| formula | space group | system | method | result |
|---|---|---|---|---|
| Nb<sub>3</sub>AsP<sub>2</sub> | #8 | - | LDA | density of states within about 0.4 eV of the Fermi level 0.275 states/eV per atom |
| AuGaAl(11-20) surface | #166 | 8.5 Å film | PBE | work function 4.52 eV |
| ordered Sn<sub>0.25</sub>Ge<sub>0.25</sub>Si<sub>0.5</sub>O<sub>2</sub> | #1 | - | PBE+D3(BJ) | formation energy -2.13 eV/atom |
| Cs2CuNbSe4 | Fddd | (100) surface, 5.7 Å film | PBEsol | surface energy 0.81 J/m2 |